compound, symmetry, system, method, remark, result
tetragonal CuRu2Nb, No. 123, -, PET-OMat-S (machine-learned potential), without LO-TO splitting, highest phonon wavenumber at q = 0 (without LO–TO splitting) 216 cm⁻¹
Y4SeO2, R-3m, +1% biaxial strain in the (11-20) plane, r2SCAN, -, volume 19.9 Å³ per atom
MgHg3S4, R3m, +2.4% biaxial strain in the (0001) plane, MACE-MPA-0+D3(BJ) (machine-learned potential), -, E(ε) − E(0) 8.285 meV atom⁻¹; ⟨σ∥⟩ (tension positive) 2.186 GPa
cubic GaCoFeV, No. 216, "+1.6% uniaxial strain along [001], other dimensions held", PBEsol, -, avg. NN distance rNN 2.466 Å; distance from vanadium to the closest atom in its first coordination shell 2.466 Å; longest V bond length in the first coordination shell 2.466 Å
PdO2F, C2221, -1.5% biaxial strain in the (010) plane, OFR2, -, D(E) averaged from about 0.2 eV below to about 0.2 eV above EF 0.472 states/eV per atom
MoWS3Te, -, nanosheet, GLLB-SC, -, electron band mass 0.45 mₑ
tetragonal Au6TaMg, No. 123, "+2.4% biaxial strain in the (100) plane, other dimensions held", PBEsol, -, D(E) averaged from about 0.2 eV below to about 0.2 eV above EF 0.637 states/eV per atom; E(ε) − E(0) 17.41 meV atom⁻¹; ⟨σ∥⟩ (tension positive) 6.333 GPa
trigonal MnCaF6, No. 149, -, MACE-MPA-0 (machine-learned potential), -, lowest q = 0 optical phonon frequency ν_opt (minus sign if imaginary) 84.31 cm⁻¹
BeSe, P63/mmc, at 6 GPa, PBEsol, -, electron band mass 0.42 mₑ
orthorhombic C3H3BrO2, No. 36, at 1 GPa, r2SCAN+D3(BJ), -, energy at which optical absorption first reaches 10 per micrometre 3.106 eV; power reflection coefficient at 589 nm 12.20 %; real part of the complex refractive index at 589 nm 2.074; imaginary refractive index (589 nm) 0.000; real part of the complex refractive index at 193 nm 1.743; imaginary refractive index (193 nm) 0.898
tetragonal HgAg2GeS4, No. 121, -, PET-OMAD-S+D3(BJ) (machine-learned potential), -, G_VRH 14.16 GPa; VRH Young's modulus 39.75 GPa; second-order elastic constant C11 78.32 GPa; second-order elastic constant C12 63.05 GPa; second-order elastic constant C13 62.60 GPa; second-order elastic constant C33 84.76 GPa
rhombohedral MgPbIn2Cl6, No. 148, -, r2SCAN, -, electron band mass 0.66 mₑ
HfPo, Fm-3m, -, RPA@r2SCAN, -, enthalpy of formation 0.17 eV per atom
pyrite-type PtN2, -, -0.8% biaxial strain in the (001) plane, WC, doubtful, electron band mass 0.56 mₑ
monoclinic C32H22O2, No. 14, -, LDA, -, calculated energy band gap 1.65 eV
DyCoAl2, Cmcm, -, r2SCAN, doubtful: it includes the strain energy of another functional's geometry, enthalpy of formation -0.47 eV per atom